Computed values

Crystal; Symmetry; Case; Functional; Result; experiment
Hg8Cd2SeS3Te6; Pm; -; DFT-r2SCAN; "mean distance from Se to its 4 nearest neighbours 2.727 Å; mean distance from S to its 4 nearest neighbours 2.640 Å"; -
Cu4BaAs2; R-3m; (10-10) surface, 6.0 Å thick; WC; computed band gap 0.00 eV; -
ZnPd8Mg2; Cmmm; lithium dopant on a magnesium site, 1 out of 6; DFT-r2SCAN; density of states within about 0.4 eV of the Fermi level 0.701 states/eV per atom; -
Ni5SiS2; I4/mmm; -; rev-vdW-DF2; computed band gap 0.00 eV; -
cubic barium fluoride; -; -; DFT-PBEsol; "longitudinal speed of sound in a polycrystal 4.373 km/s; transverse speed of sound in a polycrystal 2.266 km/s; elastic Debye temperature 281.8 K"; longitudinal speed of sound 4.342 km/s (fluorite, 298 K, Hill average, pulse superposition), transverse speed of sound 2.28 km/s (fluorite, polycrystal), Debye temperature 282 K (cubic)
MgTi2Nb; P4/mmm; (110) surface, 4.7 Å film; r2SCAN+SOC; density of states within about 0.2 eV of the Fermi level 1.370 states/eV per atom; -
GaHf6P2; P-62m; (10-10) surface, 18.5 Å thick; DFT-r2SCAN; "mean distance to the nearest neighbour 2.700 Å; distance between the film's outermost nuclei 17.01 Å; shortest distance between two atoms 2.618 Å"; -
Sc3RuGa2Al3; P-62m; -; DFT-HSE06; density of states within about 0.2 eV of the Fermi level 0.397 states/eV per atom; -